1. Ag2 Ge1 Mo1 N4 (I-4): DFT (r2SCAN) lowest zone-centre optic mode frequency (negative when imaginary) 56.10 1/cm
2. CNH6F (R3m), biaxial ε∥ = +1.5%, (0001) plane: PBEsol+D3(BJ) E(ε) − E(0) 0.548 meV per atom, average in-plane normal stress (+ tensile, − compressive) 0.729 GPa
3. nickel diantimonide (Fm-3m), constrained to the PtSb2 lattice: DFT (r2SCAN) net magnetization 0.00 Bohr magnetons per atom
4. Ga2 Ir1 (Immm): MS2 D(E) averaged from about 0.4 eV below to about 0.4 eV above EF 0.412 states/eV per atom
5. Cr1 Mn2 Ni1 (Fm-3m), biaxial ε∥ = +2.4%, (001) plane: optPBE-vdW (remark: doubtful; without LO-TO splitting) maximum zone-center phonon frequency (no LO-TO splitting) 246 1/cm
6. La3SbBi2 (P-3m1): MACE-MPA-0 (machine-learned potential) G_VRH 30.61 GPa, aggregate Young's modulus Y (VRH) 75.76 GPa, C11 87.92 GPa, C12 25.16 GPa, C13 33.43 GPa, C33 73.29 GPa
7. Br1 Cl1 F4 Hf1 K2 (Cm), at 1.5 gigapascals: DFT (PBEsol) lowest zone-centre optic mode frequency (negative when imaginary) 30.99 1/cm, average ε∞ 2.608, directionally averaged long-wavelength refractive index 1.615
8. Sc1 Sr1 Te4 Y1 (P2/m): SevenNet-0 (machine-learned potential) volume per atom 36.7 A^3/atom